GGA-PBEsol run on w-AlN, vanadium-on-aluminum substitution, neutral, 2 unpaired electrons finished: V self-force constant along the softest principal axis = 12.6 eV/Å², on-site force constant of V along the intermediate principal axis = 21.0 eV/Å², V self-force constant along the stiffest principal axis = 21.0 eV/Å²
HSE run on L12 LaPd3 (Pm-3m, #221), r2SCAN structure finished: vF (Fermi-surface average) = 9.28 ×10⁵ m/s
binary-encounter-Bethe (BEB) theory on Hartree-Fock orbitals with an ωB97M-V threshold run on gaseous CaMe, name: methylcalcium (remark: not checked against measurements) finished: electron-impact ionization rate constant (Maxwellian EEDF, Te = 2 eV) = 3.9e-15 m³/s, electron-impact ionization rate constant (Maxwellian EEDF, Te = 3 eV) = 1.3e-14 m³/s, electron-impact ionization rate constant (Maxwellian EEDF, Te = 5 eV) = 4.1e-14 m³/s, electron-impact ionization rate constant (Maxwellian EEDF, Te = 10 eV) = 1.1e-13 m³/s
r2SCAN (VASP) run on Ge (Fd-3m, #227), P substituting for Ge at an intrinsic stacking fault (ISF) on (111), charge 0, with its carrier, as in a heavily doped crystal (remark: not checked against measurements) finished: E_seg at the site nearest the fault plane, negative for binding = -0.041 eV
r2SCAN+rVV10 run on orthorhombic antipolar ZrO2 (space group No. 61, Pbca) containing titanium on 6.25% of its cation sites, clamped to the polar phase's (001) plane at +2% biaxial strain, in its own lowest orientation, one quasi-random Zr30Ti2O64 cell finished: unit-cell volume per cation site = 34.01 Å3, mean in-plane stress (tensile positive) = 7.6 GPa
DD-r2SCAN run on monoclinic O2Zr, W(Zr) center, net spin 1 μB at charge +1 and 2 μB at charge 0 (remark: such values missed their lab check) finished: vertical emission energy for radiative electron capture at charge state +1 = 1.21 eV, vertical absorption energy for exciting an electron from the defect at charge 0 to the conduction band = 3.21 eV
transition-state theory on r2SCAN+rVV10 run on bare W(110), reaction Mo(NtBu)2(NMe2)2 → Mo(NtBu)(NMe2)2* + NtBu* (Mo(NtBu)2(NMe2)2 = bis(tert-butylimido)bis(dimethylamido)molybdenum) at a full inhibitor layer of acetic acid (bound by AcOH → C2H3O2* + ½ H2; 7.4 per nm²), less one molecule per cell,, 1.48 nm² cell, gas at 10 Pa (remark: not checked against measurements; a surface atom is drawn up, over an unknown barrier; from a constrained structure, not a true saddle; the inhibitors move aside, over an unknown barrier; with estimated vibrations) finished: log10(ν / s⁻¹) of the reaction out of the adsorbed state at 250 °C = 9.2, common logarithm of the forward reaction rate coefficient (per second, from the adsorbed state) at 250 °C = -73.9
r2SCAN-D4//ωB97X-D3(BJ) run on gas-phase dissociative electron attachment e⁻ + Ru(CO)4(PMe3) → Ru(CO)4⁻ + PMe3 (remark: not checked against measurements) finished: thermochemical reaction threshold ΔE(0 K) = -0.11 eV